Computed values

When tetragonal N3Ti2Y (I4/mmm) (pressure: 4.5 GPa) is calculated with PBEsol, the D(E) averaged from about 0.2 eV below to about 0.2 eV above E_F is 0.389 states/eV per atom.

When trigonal C4MoSi2Ti (P3m1) (pressure: 16 GPa) is calculated with vdW-DF2, the D(E) averaged from about 0.2 eV below to about 0.2 eV above E_F is 0.241 states/eV per atom.

We ran LDA on hexagonal CuScSi (P63/mmc) ((0001)-plane biaxial strain: -0.8%) and found that its D(E) averaged from about 0.2 eV below to about 0.2 eV above E_F is 0.466 states/eV per atom, its E_strained − E_unstrained is 1.782 meV/atom and its mean in-plane stress σ_∥ (positive = tensile) is -2.279 GPa.

We ran PBEsol on orthorhombic As2La3Sb (Immm) and found that its D(E) averaged from about 0.2 eV below to about 0.2 eV above E_F is 0.144 states/eV per atom, its G_Hill is 37.46 GPa, its Hill-averaged Young's modulus is 94.38 GPa, its isotropic Poisson ratio (VRH) is 0.260, its isotropic aggregate V_P is 4.275 km/s and its polycrystalline shear wave velocity is 2.436 km/s.

We ran r2SCAN on tetragonal AuMg5 (P4/mmm) and found that its D(E) averaged from about 0.2 eV below to about 0.2 eV above E_F is 0.344 states/eV per atom, its ħω_p (directional average) is 7.368 eV, its ab-plane unscreened plasma frequency is 7.360 eV, its c-axis Drude plasma frequency is 7.383 eV, its direction-averaged resistivity scaling figure of merit (ρ_0λ) is 10.72 10⁻¹⁶ Ω m² and its ρλ perpendicular to the c-axis is 10.57 10⁻¹⁶ Ω m².

When rhombohedral CuGaO6W2 (R3) is calculated with MS-PBEl, the D(E) averaged from about 0.2 eV below to about 0.2 eV above E_F is 0.515 states/eV per atom.

We ran r2SCAN on LaO2 (I41/amd) and found that its D(E) averaged from about 0.2 eV below to about 0.2 eV above E_F is 1.433 states/eV per atom and its relative energy vs. the Immm polymorph is 486.9 meV/atom.

We ran LAK on cubic SiW (P213) (fixed CrSi cell) and found that its D(E) averaged from about 0.2 eV below to about 0.2 eV above E_F is 0.441 states/eV per atom.

We ran r2SCAN on orthorhombic PtSi ((100)-plane biaxial strain: -1.5%) and found that its D(E) averaged from about 0.2 eV below to about 0.2 eV above E_F is 0.230 states/eV per atom, its E_strained − E_unstrained is 7.140 meV/atom and its mean in-plane stress σ_∥ (positive = tensile) is -4.951 GPa.

We ran r2SCAN+D3(BJ) on trigonal Se4Sn3Te2 (P3m1) (pressure: 1 GPa) and found that its D(E) averaged from about 0.2 eV below to about 0.2 eV above E_F is 0.155 states/eV per atom.

When tetragonal Ca3GaHg2 (P4/mmm) (fixed Ca3Ag2Ga cell) is calculated with HSE06, the D(E) averaged from about 0.2 eV below to about 0.2 eV above E_F is 0.466 states/eV per atom.

When rhombohedral Al3CoTi2 (R-3m) is calculated with HSE06, the D(E) averaged from about 0.2 eV below to about 0.2 eV above E_F is 0.524 states/eV per atom.

When tetragonal AgCaNiSi2 (I-4m2) (fixed CaNiCuSi2 cell) is calculated with r2SCAN, the D(E) averaged from about 0.2 eV below to about 0.2 eV above E_F is 0.468 states/eV per atom.

When tetragonal AuInPt2 (P4/mmm) is calculated with HSE06, the D(E) averaged from about 0.2 eV below to about 0.2 eV above E_F is 0.159 states/eV per atom, the avg. Fermi velocity v_F is 6.639 10⁵ m/s, the G_Hill is 67.34 GPa, the Hill-averaged Young's modulus is 180.6 GPa, the second-order elastic constant C11 is 251.4 GPa and the second-order elastic constant C12 is 145.0 GPa.

We ran HSE06 on orthorhombic AlCuMo (Fmmm) (fixed RuCuAl cell) and found that its D(E) averaged from about 0.2 eV below to about 0.2 eV above E_F is 0.317 states/eV per atom.

We ran LDA (VWN) on tetragonal AuHf (P4/mmm) and found that its D(E) averaged from about 0.2 eV below to about 0.2 eV above E_F is 1.029 states/eV per atom and its avg. Fermi velocity v_F is 5.334 10⁵ m/s.

We ran AM05 on orthorhombic Ni2PtTi (Cmcm) and found that its D(E) averaged from about 0.2 eV below to about 0.2 eV above E_F is 0.297 states/eV per atom.

We ran r2SCAN+SOC on rock-salt CCr ((110)-plane biaxial strain: +0.8%) and found that its D(E) averaged from about 0.2 eV below to about 0.2 eV above E_F is 0.441 states/eV per atom, its maximum site-projected spin moment is 2.195 μB and its maximum absolute site-resolved orbital moment m_orb is 0.021 μB.

When hexagonal MoPd3 (P63/mmc) is calculated with LDA, the D(E) averaged from about 0.2 eV below to about 0.2 eV above E_F is 0.871 states/eV per atom.

We ran OFR2 on tetragonal Ru2ScZr (P4/mmm) and found that its D(E) averaged from about 0.2 eV below to about 0.2 eV above E_F is 0.378 states/eV per atom and its avg. Fermi velocity v_F is 6.880 10⁵ m/s.

We ran r2SCAN on beta1-AlCu3 (Fm-3m) ((111)-plane biaxial strain: +2%) and found that its D(E) averaged from about 0.2 eV below to about 0.2 eV above E_F is 0.261 states/eV per atom, its avg. Fermi velocity v_F is 12.08 10⁵ m/s, its E_strained − E_unstrained is 10.17 meV/atom and its mean in-plane stress σ_∥ (positive = tensile) is 6.567 GPa.

We ran PBEsol on Pt2Mo-type Ni2V (-2.4% biaxial strain in (001), no Poisson relaxation) and found that its D(E) averaged from about 0.2 eV below to about 0.2 eV above E_F is 0.772 states/eV per atom, its avg. Fermi velocity v_F is 3.758 10⁵ m/s, its E_strained − E_unstrained is 23.65 meV/atom and its mean in-plane stress σ_∥ (positive = tensile) is -15.40 GPa.

We ran r2SCAN on HgYAuGa (F-43m) and found that its D(E) averaged from about 0.2 eV below to about 0.2 eV above E_F is 0.364 states/eV per atom.

We ran HSE06 on hexagonal GePd3Pt3Si2 (P-6) and found that its D(E) averaged from about 0.2 eV below to about 0.2 eV above E_F is 0.148 states/eV per atom.